First-principles data

CdSe in Fm-3m by r2SCAN => lattice constant a 5.691 Å, density 6.896 g/cm³, mean distance to the nearest neighbour 2.846 Å, mean distance from Cd to its 6 nearest neighbours 2.846 Å; vs experiment: CdSe (cadmoselite, wurtzite type, P63mc): density = 5.66 g/cm³ (X-ray density)
tetragonal Ta₂WAl in P4/mmm, no. 123 by r2SCAN => lattice constant a 3.336 Å, lattice constant c 6.030 Å, density 14.17 g/cm³, mean distance to the nearest neighbour 2.794 Å, mean distance from Al to its 14 nearest neighbours 2.990 Å